gaseous TaCl3(OH)⁻, singlet, anion of: trichloro(hydroxo)tantalum
functional: ωB97M-V//ωB97X-D3(BJ)
remark: spin-contaminated
electronic energy of the triplet relative to the singlet: 0.20 eV

gaseous Mo(EtCp)(CO)2⁻, singlet, anion of: dicarbonyl(ethylcyclopentadienyl)molybdenum
functional: B2GP-PLYP-D3(BJ)//ωB97X-D3(BJ)
electronic energy of the triplet relative to the singlet: 0.45 eV

gaseous TiF2(NH2)⁻, singlet, anion of: amidodifluorotitanium
functional: r2SCAN-D4//ωB97X-D3(BJ)
remark: a ground state's spin is unsure
electronic energy of the triplet relative to the singlet: 0.02 eV

gaseous IrOI, name: iodooxoiridium
functional: B2GP-PLYP-D3(BJ)//ωB97X-D3(BJ)
remark: a ground state's spin is unsure
electronic energy of the triplet relative to the singlet: 0.04 eV

gaseous Sb(SiH3)2⁺, singlet, cation of: bis(silyl)antimony
functional: PBE0-D3(BJ)//ωB97X-D3(BJ)
electronic energy of the triplet relative to the singlet: 0.17 eV

gaseous IrO2Br2⁺, singlet, cation of: dibromodioxoiridium
functional: B2GP-PLYP-D3(BJ)//ωB97X-D3(BJ)
electronic energy of the triplet relative to the singlet: 1.15 eV

gaseous WF3Cl, name: chlorotrifluorotungsten
functional: B2GP-PLYP-D3(BJ)//ωB97X-D3(BJ)
remark: a ground state's spin is unsure
electronic energy of the triplet relative to the singlet: 0.16 eV

gaseous HfMe3⁻, singlet, anion of: trimethylhafnium
functional: r2SCAN-D4//ωB97X-D3(BJ)
electronic energy of the triplet relative to the singlet: 0.46 eV

gaseous Hf(MeCp)(NMe2)2⁻, singlet, anion of: bis(dimethylamido)(methylcyclopentadienyl)hafnium
functional: PBE0-D3(BJ)//ωB97X-D3(BJ)
remark: more diffuse functions might bind the anion more
electronic energy of the triplet relative to the singlet: 0.27 eV

gaseous MoClBr4⁺, singlet, cation of: tetrabromochloromolybdenum
functional: B2GP-PLYP-D3(BJ)//ωB97X-D3(BJ)
remark: a ground state's spin is unsure
electronic energy of the triplet relative to the singlet: 0.73 eV

gaseous Rh(dmae)2⁺, singlet, cation of: bis(2-dimethylaminoethoxo)rhodium
functional: B2GP-PLYP-D3(BJ)//ωB97X-D3(BJ)
electronic energy of the triplet relative to the singlet: 0.27 eV

gaseous Rh(MeCp)(CO), name: carbonyl(methylcyclopentadienyl)rhodium
functional: ωB97M-V//ωB97X-D3(BJ)
remark: a ground state's spin is unsure
electronic energy of the triplet relative to the singlet: 0.13 eV

gaseous Ru(acac)(CO)⁺, singlet, cation of: (acetylacetonato)(carbonyl)ruthenium
functional: ωB97M-V//ωB97X-D3(BJ)
electronic energy of the triplet relative to the singlet: 0.15 eV

gaseous TaO(NH2), name: amidooxotantalum
functional: r2SCAN-D4//ωB97X-D3(BJ)
electronic energy of the triplet relative to the singlet: 0.22 eV

gaseous HfH2, name: hafnium dihydride
functional: B2GP-PLYP-D3(BJ)//ωB97X-D3(BJ)
electronic energy of the triplet relative to the singlet: 0.23 eV

gaseous BCl(PH3), name: chloro(phosphine)boron
functional: PBE0-D3(BJ)//ωB97X-D3(BJ)
remark: a ground state's spin is unsure; the neutral has a lower form
electronic energy of the triplet relative to the singlet: -0.09 eV

gaseous MoO2(NH2)⁻, singlet, anion of: amidodioxomolybdenum
functional: ωB97M-V//ωB97X-D3(BJ)
electronic energy of the triplet relative to the singlet: 0.27 eV

gaseous RuH3⁻, singlet, anion of: ruthenium trihydride
functional: ωB97M-V//ωB97X-D3(BJ)
remark: a ground state's spin is unsure
electronic energy of the triplet relative to the singlet: 0.10 eV
electronic energy of the quintet relative to the singlet: 0.57 eV

gaseous HfCl2I⁻, singlet, anion of: dichloroiodohafnium
functional: ωB97M-V//ωB97X-D3(BJ)
electronic energy of the triplet relative to the singlet: 0.30 eV

gaseous RuO2F⁻, singlet, anion of: fluorodioxoruthenium
functional: B2GP-PLYP-D3(BJ)//ωB97X-D3(BJ)
electronic energy of the triplet relative to the singlet: 0.33 eV

gaseous Ru(C4H6), name: (butadiene)ruthenium
functional: B2GP-PLYP-D3(BJ)//ωB97X-D3(BJ)
electronic energy of the triplet relative to the singlet: 0.55 eV

gaseous Zn(NHtBu)⁺, singlet, cation of: (tert-butylamido)zinc
functional: PBE0-D3(BJ)//ωB97X-D3(BJ)
remark: the ion is at best metastable
electronic energy of the triplet relative to the singlet: 0.14 eV

gaseous Ti(NH2)3⁻, singlet, anion of: triamidotitanium
functional: r2SCAN-D4//ωB97X-D3(BJ)
remark: a ground state's spin is unsure; more diffuse functions might bind the anion more; the ion is at best metastable
electronic energy of the triplet relative to the singlet: 0.06 eV

gaseous TaMe3, name: trimethyltantalum
functional: r2SCAN-D4//ωB97X-D3(BJ)
remark: a ground state's spin is unsure
electronic energy of the triplet relative to the singlet: 0.06 eV